Calculated properties

At the HLE17 level, Mg4Zn4Te3Se5 (P1) shows a theoretical band gap of 2.40 eV.